Simulation summary

According to r2SCAN, the Ho-Pt compound Ho2Pt (space group Pnma) has a spin polarization P of the electric current (P < 0 for minority spin) of 0.00 %, a minimum plasma energy ħω_p over all directions of 1.91 eV, a maximum directional plasma frequency ωp,max of 3.18 eV, a ρ0λ of 20.7 10⁻¹⁶ Ω m², a best-axis ρλ product of 14.1 10⁻¹⁶ Ω m² and a ρλ along the worst axis of 34.9 10⁻¹⁶ Ω m².
According to r2SCAN, the (011) surface of CoNi (space group Pmma) has a surface energy γ of 2.41 J m-2.
According to AMSET without the carriers' screening of phonons (r²SCAN's bands fitted to HSE06's, with spin-orbit coupling), Ge2LiSbTe4 (space group R3m) (temperature: 600, bands: hse06, carriers: holes, doping: 19) has a POP share of the total hole scattering rate at 600 K (pure crystal) of 87 %, an intrinsic hole–polar-phonon scattering rate at 600 K of 108.4 per ps, a hole conductivity σp from AMSET (10¹⁹ holes/cm³, 600 K) of 48 S/cm and a Seebeck coefficient calculated with AMSET at 600 K and a hole concentration of 10¹⁹ cm⁻³ of 351 μV K⁻¹.
At the r2SCAN level, FLuO (space group F-43m) (temperature: 300, grain: 20) shows a κL,c(300 K) from DFT (r2SCAN) + phonon BTE of 11.54 W m⁻¹ K⁻¹.